Calculated properties

r²SCAN run on Ba₂GeO₂S₂ (010) (P2₁/m, monoclinic), 9.2 Å film finished: specific surface energy = 0.5 J m⁻²
HSE run on Zn₂Si₃O₈ (C2/m, monoclinic), neutral interstitial Si, 26-atom cell finished: theoretical largest spacing between adjacent energy levels near the Fermi level = 1.951 eV, theoretical energy separation between the highest filled and lowest empty states = 1.687 eV